Mo(110) (clean) vs. a-HfO2 (6.7 OH nm⁻²), initial uptake of tetrakis(dimethylamido)hafnium after the inhibitor bis(dimethylamino)dimethylsilane (100 Pa; a full layer wherever it stays), at 10 Pa precursor by transition-state theory on optB88-vdW//r2SCAN+rVV10 (no better than guessing on published processes) (remark: r2SCAN+rVV10 missed its lab check on sticking probabilities; first steps on ideal surfaces, not a film's selectivity; one patch of a glass that a learned potential made; the limits are for a further step that takes 1 s or no time; this approach missed its lab check on selectivity; uptake on HfO2 is rough; uptake on Mo(110) may be too high) -> log10 uptake-rate ratio, Mo(110) over HfO2, at 150 °C (lower bound) -11.5, log10 uptake-rate ratio, Mo(110) over HfO2, at 250 °C (lower bound) -9.1, log10 uptake-rate ratio, Mo(110) over HfO2, at 350 °C (lower bound) -7.4, upper limit of the common logarithm of the uptake rate on Mo(110) divided by that on HfO2, 150 °C -4.6, upper limit of the common logarithm of the uptake rate on Mo(110) divided by that on HfO2, 250 °C -3.4, upper limit of the common logarithm of the uptake rate on Mo(110) divided by that on HfO2, 350 °C -2.6